crystal; space group; theory; result
Y3Mg3PdGe2; P-62m; r²SCAN; bulk modulus K 76 GPa
SrMgSi2O6; No. 15; r²SCAN; "m* of holes at 20° from the normal to (001) 3.2 m₀; hole mass along the b-axis 7.8 m₀; hole effective mass at 20° from the a axis 8.5 m₀"
HfPtAu2; Pmmn; r²SCAN; V/N 17.4 Å³ per atom
cubic double perovskite Sr2ScTaO6; -; r²SCAN; "B/G ratio 1.62; longitudinal sound velocity vL 7.03 km s⁻¹; vt 4.09 km s⁻¹; Debye-averaged speed of sound 4.54 km s⁻¹; θD 571 K; minimum lattice contribution to the thermal conductivity 1.5 W/mK"
Pt3Zn; Cmmm; r²SCAN; "DOS at the Fermi level (SOC included) 0.69 per eV per atom; SOC-corrected cohesive energy 4.57 eV per atom"
La2PtCu3; Pmm2; r²SCAN; "R(450 nm) 49 %; R(550 nm) 43 %; R(633 nm) 50 %; R(650 nm) 54 %"
Bi3InSe6; No. 11; r2SCAN+rVV10; V/N 28.4 Å³ per atom
Li5Au2Tl; No. 139; r²SCAN; "interband contribution to ε2 at 3 eV 2.7; interband contribution to ε2 at 5 eV 1.8"